1. Y2Ni2In (space group Cmmm), (010) surface, slab: large: the study of adsorption in HSE06 (starting from r2SCAN's structures) adsorption energy E<sub>ads</sub> of Cl at the HSE06 level -2.62 eV, HSE06 adsorption energy of OH -1.81 eV, ΔE<sub>ads</sub>(Cl) − ΔE<sub>ads</sub>(OH) (HSE06) -0.801 eV
2. LiMg<sub>6</sub>Ga(0 0 1) slab (space group No. 38): the study of adsorption in HSE06 (starting from r2SCAN's structures) adsorption energy E<sub>ads</sub> of Cl at the HSE06 level -1.879 eV
3. Mg3GaN (space group Pm-3m), (100) surface: the study of adsorption in HSE06 (starting from r2SCAN's structures) adsorption energy E<sub>ads</sub> of Cl at the HSE06 level -2.203 eV
4. ScTi<sub>4</sub>N<sub>6</sub>(1 3 0) slab (space group No. 63): the study of adsorption in HSE06 (starting from r2SCAN's structures) (remark: at this coverage) adsorption energy E<sub>ads</sub> of Cl at the HSE06 level -1.21 eV, ΔΔE_ads(H − Cl) from HSE06 hybrid DFT 0.58 eV
5. Zr<sub>5</sub>NiSb<sub>9</sub>(0 0 1) slab (space group No. 85), slab: large: the study of adsorption in HSE06 (starting from r2SCAN's structures) adsorption energy E<sub>ads</sub> of Cl at the HSE06 level -0.57 eV
6. Mg2Ga (space group P-62c), (11-22) surface: the study of adsorption in HSE06 (starting from r2SCAN's structures) adsorption energy E<sub>ads</sub> of Cl at the HSE06 level -2.20 eV